DFT results

r²SCAN predicts that Ag₃Sr₂Zn₅ in Ibam, orthorhombic has a mean Bader charge on strontium atoms of 1.40 e, a mean Bader charge on silver atoms of -0.67 e and a mean Bader charge on zinc atoms of -0.16 e.
r²SCAN gives BiCa₂Pd₉ in P4/mmm, tetragonal a mean Bader charge on calcium atoms of 1.33 e, a mean Bader charge on palladium atoms of -0.38 e and a mean Bader charge on bismuth atoms of 0.75 e.
r2SCAN+rVV10 predicts that Cr₂Rb₂Se₆Sn in C2/m, monoclinic has a mean Bader charge on rubidium atoms of 0.80 e, a mean Bader charge on chromium atoms of 1.29 e, a mean Bader charge on tin atoms of 1.39 e and a mean Bader charge on selenium atoms of -0.93 e.
r²SCAN predicts that MgAu8Ge2 in C2/m has a mean Bader charge on magnesium atoms of 1.66 e, a mean Bader charge on gold atoms of -0.35 e and a mean Bader charge on germanium atoms of 0.56 e.
r2SCAN+rVV10 predicts that C₁₈H₄₂B₂₀ in P1̄, triclinic has a mean Bader charge on carbon atoms of -0.39 e, a mean Bader charge on hydrogen atoms of -0.28 e and a mean Bader charge on boron atoms of 0.93 e.
r²SCAN gives Y3ZrIr4 in P4/mmm a mean Bader charge on yttrium atoms of 1.69 e, a mean Bader charge on zirconium atoms of 1.79 e and a mean Bader charge on iridium atoms of -1.72 e.
r2SCAN+rVV10 gives C22H25NO5S in P1 a mean Bader charge on carbon atoms of 0.24 e, a mean Bader charge on hydrogen atoms of 0.07 e, a mean Bader charge on oxygen atoms of -1.17 e, a mean Bader charge on nitrogen atoms of -1.29 e and a mean Bader charge on sulfur atoms of 0.13 e.
r²SCAN gives C₆ScTa₅ in C2/m, monoclinic a mean Bader charge on scandium atoms of 1.70 e, a mean Bader charge on tantalum atoms of 2.03 e and a mean Bader charge on carbon atoms of -1.98 e.
r2SCAN+U gives wattersite (CrHg₅O₆) a mean Bader charge on mercury atoms of 0.71 e, a mean Bader charge on chromium atoms of 2.18 e and a mean Bader charge on oxygen atoms of -0.96 e.
r²SCAN predicts that Al₂Ge₂Zr in Cmcm, orthorhombic has a mean Bader charge on zirconium atoms of 1.47 e, a mean Bader charge on aluminum atoms of 0.42 e and a mean Bader charge on germanium atoms of -1.16 e.
r2SCAN+rVV10 gives Br₂I₅Rb₃Sn₂ in I4/mmm, tetragonal a mean Bader charge on rubidium atoms of 0.88 e, a mean Bader charge on tin atoms of 1.01 e, a mean Bader charge on iodine atoms of -0.64 e and a mean Bader charge on bromine atoms of -0.74 e.
r²SCAN gives GdYO2Te in I4mm a mean Bader charge on gadolinium atoms of 2.03 e, a mean Bader charge on yttrium atoms of 2.14 e, a mean Bader charge on oxygen atoms of -1.40 e and a mean Bader charge on tellurium atoms of -1.36 e.